## 7 atomic layers of N-terminated rocksalt TaN(111) sandwiched between B20 CoSi(001) electrodes, stacking sequence from the bottom, 5:12:5 surface-cell match, coherency strain at most 2.7%, relative azimuthal rotation of close-packed rows between neighbours 7° then 7°
PBEsol + Landauer transport results
remark: the same calculation in r2SCAN missed its lab check on sharp joins of pure metals; an idealized interface; a layer is distorted or partly rebuilt; sensitive to the cell, as the crystal has few channels; its magnetic state is unsure
specific resistance for spin-up electrons: 167 fΩ m²
spin-down specific resistance: 167 fΩ m²

## the L10 TiAl(101) / 2.9 O atoms per nm² / L10 TiAl(101) junction, listed from the bottom up, close-packed rows parallel, the two leads aligned
LDA + Landauer transport results
remark: the same calculation in r2SCAN missed its lab check on sharp joins of pure metals; an idealized interface; its magnetic state is unsure
specific resistance for spin-up electrons: 3.37 fΩ m²
spin-down specific resistance: 3.37 fΩ m²

## TaN (22-47) twin boundary (WC type)
r²SCAN + Landauer transport results
remark: this method missed its lab check on pure metals' clean boundaries; a lower structure may exist; sensitive to the cell, as the crystal has few channels; may not be converged
specific resistance for spin-up electrons: 139 fΩ m²
spin-down specific resistance: 137 fΩ m²

## V(110)/W(110) interface between bcc V and bcc W, stacking from bottom to top, 9:8 coincidence cell, strain ≤ 0.1%, close-packed rows rotated by 19° from one crystal to the next
PBEsol + Landauer transport results
remark: the same calculation in r2SCAN missed its lab check; an idealized interface; its magnetic state is unsure
specific resistance for spin-up electrons: 2.58 fΩ m²
spin-down specific resistance: 2.58 fΩ m²

## manganese-containing Σ = 7 (321)[-111] symmetrical tilt boundary in body-centred cubic Mo, substitutional at Mo site, 2.69 solute atoms/nm²
r²SCAN + Landauer transport results
remark: this method missed its lab check on pure metals' clean boundaries; the solute changed the boundary's structure; the functionals differ widely on the added resistance; what a magnetic solute adds depends strongly on the functional; the functionals differ on the solute's moment; may not be converged
specific resistance for spin-up electrons: 1.89 fΩ m²
spin-down specific resistance: 1.89 fΩ m²